{"formula": "BaTiRuP2", "sg": "I-4m2", "xc": "r²SCAN", "mean Bader basin volume (Ba) [Å³]": 25.6, "mean Bader basin volume (Ti) [Å³]": 10.0, "mean Bader basin volume (Ru) [Å³]": 19.5, "mean Bader basin volume (P) [Å³]": 23.8}
{"formula": "Ca₃RhIn₃Ge₂", "sg": "P6̄2m", "xc": "r²SCAN", "volume [Å³ per atom]": 22.8}
{"formula": "FeAlCrO₄", "sg": "C2/c", "xc": "r2SCAN+U", "site moments (Fe) [μB]": 3.32, "site moments (Cr) [μB]": -2.44}
{"formula": "RaN2", "sg": "C2/c", "xc": "r²SCAN", "calculated band gap [eV]": 0.00}
{"formula": "Fe₂NiPt", "sg": "Pmmm", "xc": "r²SCAN", "interband ε2 (3 eV)": 16, "interband ε2 (5 eV)": 6.1}
{"formula": "Cd₂SnSiAs₄", "sg": "I4̄", "xc": "r2SCAN+SOC", "valence split off energy [eV]": 0.30, "valence spin splitting [meV]": 2, "valence spin splitting coefficient α [eV Å]": 0.22, "conduction spin splitting [meV]": 0.00}
{"formula": "Ag₃Sc₃TiTe₈", "sg": "R3̄m", "xc": "r2SCAN+rVV10", "colour CIELAB (L*)": 65, "colour CIELAB (a*)": 2, "colour CIELAB (b*)": -3, "colour CIELAB (C*)": 4}
{"formula": "Co₃Ni", "sg": "P6̄m2", "xc": "r²SCAN", "field gradient Vzz (Ni) [×10²¹ V/m²]": 0.08, "field gradient's asymmetry (Ni)": 0.00, "quadrupole coupling size (Ni) [MHz]": 0.310, "highest NQR line (Ni) [MHz]": 0.155}
{"formula": "AgSb(PO₄)₂", "sg": "P3̄", "xc": "r²SCAN", "field gradient Vzz (Ag) [×10²¹ V/m²]": 6.86, "field gradient's asymmetry (Ag)": 0.00, "field gradient Vzz (Sb) [×10²¹ V/m²]": -1.99, "field gradient's asymmetry (Sb)": 0.00, "quadrupole coupling size (Sb) [MHz]": 26.2, "highest NQR line (Sb) [MHz]": 7.85}
{"formula": "Ti₆Fe₅Cu", "sg": "Immm", "xc": "r²SCAN", "calculated band gap [eV]": 0.00}
{"formula": "Ti3MoRu", "sg": "Cmcm", "xc": "r²SCAN", "states at the Fermi level [per eV per atom]": 0.82}
{"formula": "HfGe", "sg": "Cmcm", "xc": "r²SCAN", "bulk modulus [GPa]": 136}
{"formula": "C24H26Co", "sg": "P-1", "xc": "r2SCAN+rVV10", "nearest neighbours (C–H) [Å]": 1.08, "nearest neighbours (C–C) [Å]": 1.38, "nearest neighbours (Co–C) [Å]": 2.03}
{"formula": "La₅GaTe₈", "sg": "I4̄", "xc": "r2SCAN+rVV10", "elastic constant (C16) [GPa]": 1.9}
{"formula": "ScPtAuIn", "sg": "F4̄3m", "xc": "r²SCAN", "states at Fermi level with spin-orbit coupling [per eV per atom]": 0.43}
{"formula": "Na₃LiNp₂N₆", "sg": "C2/m", "xc": "r2SCAN shifted to the HSE06 gap+SOC", "refractive index at long wavelengths": 2.70, "electronic permittivity": 7.28, "refractive index at 589 nm": 3.05, "birefringence at long wavelengths": 0.804, "birefringence at 589 nm": 1.339, "onset of direct absorption at 1 per μm [eV]": 1.88}
{"formula": "BaCu2GaGe", "sg": "P4/nmm", "xc": "r²SCAN", "reflectance (450 nm) [%]": 33, "reflectance (550 nm) [%]": 55, "reflectance (633 nm) [%]": 63, "reflectance (650 nm) [%]": 64}
{"formula": "B₄TeO₈", "sg": "C2/c", "xc": "HSE", "calculated band gap [eV]": 5.55}
{"formula": "Ca₂LaYTe₄", "sg": "P2/m", "xc": "r2SCAN+rVV10", "permittivity at 633 nm (ε1)": 3.1, "permittivity at 633 nm (ε2)": 2.0}
{"formula": "Sr₂CaPt", "sg": "Pnma", "xc": "r²SCAN", "states at the Fermi level per eV per atom of its element (Sr 4d)": 0.60, "states at the Fermi level per eV per atom of its element (Ca 3d)": 0.43, "states at the Fermi level per eV per atom of its element (Pt 5d)": 0.10}
{"formula": "Ir₃Bi₂S₂", "sg": "C2/m", "xc": "r²SCAN", "unscreened plasma energy of free electrons [eV]": 2.65, "least unscreened plasma energy over polarisations [eV]": 2.36, "lowest plasmon [eV]": 20.31, "sunlight absorbed by an opaque piece [%]": 53, "daylight through a 10 nm film [%]": 27, "width of hyperbolic range [eV]": 0.00}
{"formula": "AuSnGeAs", "sg": "R3m", "xc": "r2SCAN+rVV10", "interband ε2 (3 eV)": 12, "interband ε2 (5 eV)": 7.4}
{"formula": "Cs2NpI4Cl2", "sg": "C2/m", "xc": "r2SCAN+rVV10", "electron density of states mass [m_e]": 11, "effective density of conduction states at 300 K [per cm³]": 9e+20, "distance to the next conduction band of its spin [eV]": 0.00, "hole mass [m_e]": 2.5, "hole density of states mass [m_e]": 2.1, "effective density of valence states at 300 K [per cm³]": 7.8e+19}
{"formula": "Tl2SrI8", "sg": "C2/m", "xc": "r2SCAN+rVV10", "mean Bader basin volume (Tl) [Å³]": 26.8, "mean Bader basin volume (Sr) [Å³]": 20.7, "mean Bader basin volume (I) [Å³]": 53.8}